Crystal  Space group  System  Theory  Remark  Binding energy to the dislocation (positive if they attract, Fermi level 0.23 eV above the valence band) [eV]  Binding energy to the dislocation (positive if they attract, Fermi level 0.93 eV above the valence band) [eV]
Si (elemental silicon)  Fd-3m  Si on an interstitial site at the 90° Lomer dislocation, Burgers vector 1/2⟨110⟩, line along ⟨110⟩, glide plane (001), core structure: 5/7 ring, one defect per 15.4 Å of line  HSE06 on r2SCAN geometries  the same calculation in r2SCAN missed its lab check; the crystal between the cell's cores is strongly sheared  1.31  2.57